Simulation summary

Ba2Ag2NiO2Se2 (#139), (001) face, outermost layer half a plane of Se, subsurface Ba, from the bulk band edges by r2SCAN → ionisation energy 4.85 eV
Co2(OH)3Cl (C2/m), (31-1) surface, ending in Co2O4H4 over OHCl, from the bulk band edges by HSE06 → ionisation energy 6.06 eV
AgMg2InSe4 (Cm), (001) surface, ending in Se over Mg, from the bulk band edges by r2SCAN+rVV10 → ionisation energy 6.27 eV
Ti3TaO8 (#3), (001) face, outermost layer 2 O, subsurface Ti, Ti, 2 O, 2 O and Ta, from the bulk band edges by HSE06 → ionisation energy 4.55 eV
Na2TiCl4 (#55), (011) face, outermost layer NaCl, subsurface Cl, from the bulk band edges by r2SCAN+U → ionisation energy 4.42 eV
double perovskite Ba2TmNbO6, (110) face, outermost layer 2 O, subsurface Ba2TmNbO2, from the bulk band edges by HSE06 (remark: 4f levels left out) → ionisation energy 6.72 eV
BaTeSe3 (#62), (011) face, outermost layer Se, subsurface Ba, from the bulk band edges by HSE06 → ionisation energy 5.10 eV
NdPS (#62), (101) face, outermost layer Nd, subsurface Nd and S, from the bulk band edges by r2SCAN (remark: 4f levels left out) → ionisation energy 3.95 eV
Na2Nb2(P2O7)3 (#176), (0001) face, outermost layer half a plane of Na, subsurface Nb, from the bulk band edges by r2SCAN → ionisation energy 7.10 eV
beta-PbO (#57), (201) face, outermost layer Pb, subsurface half a plane of O and Pb, from the bulk band edges by r2SCAN+rVV10 → ionisation energy 5.20 eV
Ag2SeO4 (#70), (010) face, outermost layer 2 O, subsurface Ag, from the bulk band edges by HSE06 → ionisation energy 7.43 eV
CaN (C2/m), (31-1) surface, ending in Ca over CaN2, from the bulk band edges by HSE06 → ionisation energy 3.04 eV
ordered MoSe1.5S0.5 (#187), (0001) face, outermost layer Se, subsurface Mo, Se, Se, Mo, Se and S, from the bulk band edges by r2SCAN+rVV10 → ionisation energy 5.26 eV
BaCuV2O7 (#62), (100) face, outermost layer O, subsurface O and V, from the bulk band edges by HSE06 → ionisation energy 9.50 eV
Ca3AsBr3 (#221), (110) face, outermost layer half a plane of Ca2Br2, subsurface CaAsBr, from the bulk band edges by r2SCAN+rVV10 → ionisation energy 3.51 eV
AgAlSeS (#24), (101) face, outermost layer Ag, subsurface S, from the bulk band edges by r2SCAN → ionisation energy 5.95 eV